Simulation summary

compound; symmetry; system; theory; cell spin magnetic moment [μB]; largest atomic spin magnetic moment [μB]
BrK5O2Pd; No. 123; neutral interstitial potassium (K_i), 36-site supercell; r²SCAN+rVV10; 1; 0.024